First-principles data

According to transition-state theory on r2SCAN+rVV10 with PBEsol's prefactor, a single Pd atom adsorbed at the B step edge (triangular microfacet) of Pt(111) (remark: this method missed its lab check on barriers; the slab's magnetism may be an artefact; the prefactor is assumed, and may be tenfold off) has a single-path rate of adatom descent at the step via atomic exchange at 25 °C of 0.027 s⁻¹, a single-path rate of adatom descent at the step via atomic exchange at 100 °C of 16 s⁻¹, a single-path rate of adatom descent at the step via atomic exchange at 250 °C of 25000 s⁻¹ and a single-path rate of adatom descent at the step via atomic exchange at 400 °C of 1.5e+06 s⁻¹.
At the transition-state theory on r2SCAN+rVV10 level, a single Mn atom adsorbed at the B step edge (triangular microfacet) of Mg(0001) (remark: this method missed its lab check on barriers; the prefactor is assumed, and may be tenfold off; only a scale, as the barrier is under 3 kT) shows a single-path rate of adatom descent at the step via atomic exchange at 25 °C of 6e+11 s⁻¹, a single-path rate of adatom descent at the step via atomic exchange at 100 °C of 6.7e+11 s⁻¹, a single-path rate of adatom descent at the step via atomic exchange at 250 °C of 7.6e+11 s⁻¹ and a single-path rate of adatom descent at the step via atomic exchange at 400 °C of 8.1e+11 s⁻¹.